Calculated properties

Task: estimate the DFT (r2SCAN) result for AgAlSi2O6 [C2/c].
Answer: strongest infrared line 955 cm-1, strongest infrared line's intensity 1400 km/mol, total infrared intensity 7329 km/mol and highest polar longitudinal frequency 1198 cm-1